Computed values

compound & space group & case & functional & remark & formation enthalpy [eV per atom] \\
\hline
Nb3WO8 & C2/m & - & WC & doubtful: it includes the strain energy of another functional's geometry & -2.60 \\
Sc$_2$AlN$_3$ & I4/mmm & - & AM05 & doubtful: it includes the strain energy of another functional's geometry & -1.83 \\
MgZn$_3$O$_4$ & Pmc2$_1$ & Pmc21 ordered phase, 33% dissimilar pairs & PBE+D3 & doubtful: it includes the strain energy of another functional's geometry & -1.75 \\
InGaB$_2$N$_4$ & P3m1 & - & r²SCAN+rVV10 & doubtful: it includes the strain energy of another functional's geometry & -0.31 \\
WNbCN & R3m & - & PET-OMAD-S (machine-learned potential) & - & -0.48 \\
EuTmMnC$_2$ & Pnma & - & PBE+U & - & -0.12 \\
NbZrSnS$_6$ & P3m1 & - & rev-vdW-DF2 & - & -0.89 \\
AgAs$_2$ & Pnnm & - & DFT (PBEsol) & doubtful: it includes the strain energy of another functional's geometry & 0.20 \\